Computed values

compound; space group; case; functional; remark; result
monoclinic HfO2; -; Y incorporated on the Hf sublattice neighboring the Cu interstitial (Y_{Hf}–Cu_{i}); r2SCAN meta-GGA; -; "association energy (energy released on pairing) for Y_{Hf}^{1-} + Cu_{i}^{3+} → (Y_{Hf}–Cu_{i})^{2+} 0.86 eV; association energy (energy released on pairing) for Y_{Hf}^{1-} + Cu_{i}^{2+} → (Y_{Hf}–Cu_{i})^{1+} 0.60 eV; association energy (energy released on pairing) for Y_{Hf}^{1-} + Cu_{i}^{1+} → (Y_{Hf}–Cu_{i})^{0} 0.34 eV; association energy (energy released on pairing) for Y_{Hf}^{1-} + Cu_{i}^{1-} → (Y_{Hf}–Cu_{i})^{2-} -0.01 eV"
monoclinic ZrO2; P21/c; Nb on Zr's site next to interstitial F; HSE06 hybrid DFT; "Nb_Zr–F_i can rearrange into a lower defect; the host may rearrange around F_i(0); F_i can rearrange into a lower defect"; association energy (energy released on pairing) for neutral pair from neutral constituents 2.77 eV
4H-SiC; -; F incorporated on the C sublattice neighboring P incorporated on the C sublattice (FC–PC); HSE06 hybrid DFT; -; "association energy (energy released on pairing) for F_{C}^{1+} + P_{C}^{1+} → (F_{C}–P_{C})^{2+} 0.64 eV; association energy (energy released on pairing) for F_{C}^{0} + P_{C}^{1+} → (F_{C}–P_{C})^{1+} 1.14 eV; association energy (energy released on pairing) for F_{C}^{1-} + P_{C}^{1+} → (F_{C}–P_{C})^{0} 1.61 eV"
β-Ga2O3; -; C incorporated on the O sublattice neighboring Zn incorporated on the Ga sublattice (CO–ZnGa); PBE0; -; "association energy (energy released on pairing) for C_{O}^{4+} + Zn_{Ga}^{1-} → (C_{O}–Zn_{Ga})^{3+} 2.27 eV; association energy (energy released on pairing) for C_{O}^{1+} + Zn_{Ga}^{1-} → (C_{O}–Zn_{Ga})^{0} 0.77 eV; association energy (energy released on pairing) for C_{O}^{0} + Zn_{Ga}^{1-} → (C_{O}–Zn_{Ga})^{1-} -0.38 eV; association energy (energy released on pairing) for C_{O}^{1-} + Zn_{Ga}^{1-} → (C_{O}–Zn_{Ga})^{2-} -0.81 eV"